According to MACE-MPA-0 (machine-learned potential), InCuSc [P63/mmc, hexagonal] has a Hill shear modulus of 41.85 GPa, an E_VRH of 105.8 GPa, an elastic constant C11 of 151.9 GPa, an elastic constant C12 of 63.13 GPa, an elastic constant C13 of 37.21 GPa and an elastic constant C33 of 110.0 GPa. According to MACE-MPA-0 (machine-learned potential), WTiNaKN4 [I-4, tetragonal] has a Hill shear modulus of 22.01 GPa, an E_VRH of 56.12 GPa, an elastic constant C11 of 81.19 GPa, an elastic constant C12 of 18.37 GPa, an elastic constant C13 of 30.53 GPa and an elastic constant C33 of 54.63 GPa.